DFT results

compound & symmetry & theory & result \\
\hline
Li$_{4}$SnTe$_{4}$ & Cmcm & HSEsol & formation energy -0.80 eV per atom \\
MoMn$_{3}$C & Pm-3m & r²SCAN & volume 11.2 Å³ per atom \\